First-principles data

Compound; Space group; System; Method; Remark; Result
SrRh2P2; I4/mmm; r2SCAN structure; r²SCAN with spin–orbit coupling; -; "G/A (ballistic) across (001) 0.442 ×10¹⁵ S/m²; G/A (ballistic) across (100) 0.545 ×10¹⁵ S/m²; G/A (ballistic) across (110) 0.580 ×10¹⁵ S/m²; G/A (ballistic) across (101) 0.544 ×10¹⁵ S/m²; G/A (ballistic) across (111) 0.577 ×10¹⁵ S/m²"
densified a-SiO₂; -; one Ar atom, at one cell's bottleneck, in a ring of 9 Si and 9 O atoms, centred 1.99 Å from the nearest atom of the undisturbed glass, closest contact Ar to O 2.54 Å; r²SCAN+rVV10; "not checked against measurements; the glass is a bond-switching model"; "permeation barrier (highest point on the lowest-barrier path through the glass, relative to the free gas) 2.20 eV; bottleneck energy of the easiest diffusion path through the glass, relative to the most stable site 2.17 eV; ZPE correction to the permeation barrier 0.03 eV"